Computed values

crystal, system, functional, remark, energy relative to the preferred form with site symmetry m [eV], mean bond distance between the arsenic atom and its first neighbours [angstrom], shortest nearest-neighbour bond length at the arsenic atom [angstrom], longest As nearest-neighbor bond length [angstrom], off-centre displacement of arsenic [angstrom]
R3m InGaZnO₄ with 11.1% of the In atoms replaced by As (1.4×10²¹ cm⁻³), "crystal with Ga and Zn in separate layers, periodic array of neutral dopants, at the undoped r2SCAN lattice, lowest competing form, site symmetry m", r²SCAN, not checked against measurements, 0.04, 2.177, 1.989, 2.373, 0.07